First-principles data

Task: estimate the HSE06 result for Pt3Ag2Cu (space group P-3m1) (+2% uniaxial strain along [11-20]).
Answer: mean density of states in a window of roughly ±0.2 eV centred on E$_{F}$ 0.315 states/eV per atom, E$_{strained}$ − E$_{unstrained}$ 3.873 meV per atom and axial stress under uniaxial loading (tensile positive) 4.192 GPa